- ScB5N6 (Cm, No. 8): rev-vdW-DF2 ρ_calc 3.052 g/cm³, mean nearest-neighbor separation 1.510 Å, a-axis lattice constant 4.505 Å, cell length b 7.538 Å, unit-cell edge length c 5.914 Å, angle between the a and c axes of the conventional cell 97.42 °